Simulation summary

| Compound | Symmetry | System | Method | Remark | Result | experimental value |
|---|---|---|---|---|---|---|
| tantala (Ta2O5) | #55 | (001)-plane biaxial strain: -1% | DFT-PBEsol | - | lattice parameter along the a axis 5.646 Å; lattice constant b 11.84 Å; cell length c 3.560 Å; mass per unit volume 6.168 g/cc; average nearest-neighbour interatomic distance 1.863 Å; d_min(O–first shell) 1.819 Å | unstrained Ta2O5 (β, orthorhombic): density 8.18 g/cm³ |
| In1 La1 Sb1 | #109 | under an applied pressure of 0.5 GPa | LDA+SOC | - | density of states within about 0.2 eV of the Fermi energy 0.453 states/eV per atom | - |
| Cu1 Pb3 Zr5 | #193 | under an applied pressure of 0.5 GPa | r2SCAN+SOC | - | density of states within about 0.4 eV of the Fermi energy 0.732 states/eV per atom | - |
| Fe3 Mn1 | #25 | (010) plane strained biaxially by +1.6%, remaining dimensions unchanged | DFT-PBEsol | - | density of states within about 0.2 eV of the Fermi energy 1.136 states/eV per atom; mean Fermi speed 2.974 10⁵ m/s; energy difference ΔE with respect to the unstrained lattice 12.13 meV atom⁻¹; avg. in-plane stress (+ = tension) 11.47 GPa | - |
| Ga2B3P5 | Imm2 | +2.4% uniaxial strain along [001] | DFT-PBEsol | doubtful: the gap is so narrow that the bands may be crossed or inverted | calculated minimum vertical band gap 0.703 eV | - |
| O6 Pb1 Ru2 Sr1 | #121 | - | DFT-PBE | - | net magnetization 0.35 μ_B/atom | - |
| Al1 Ga2 N3 | #156 | - | GLLB-SC | - | effective mass of electrons 0.22 mₑ | - |
| cubic perovskite KMnF3 | Pm-3m | - | TPSS | - | largest atomic spin magnetic moment 4.473 μB | ordered moment 5.1 μB (perovskite, for Mn, neutron diffraction) |
| Mn1 O7 Rb1 Ta2 | #26 | - | PBE+U | - | net magnetization 0.36 μ_B/atom | - |
| Hg5S3SeTe | Imm2 | - | rSCAN | - | ΔHf -0.20 eV per atom | - |
| ordered KCl0.5Br0.5 | #166 | (0001)-plane biaxial strain: -3% | DFT-PBEsol | - | calculated band gap 4.50 eV | - |
| Hg2 Te3 Zn1 | #44 | - | DFT (LDA) | - | minimum optical phonon frequency ω_min at the Γ point (imaginary modes negative) 25.01 cm⁻¹ | - |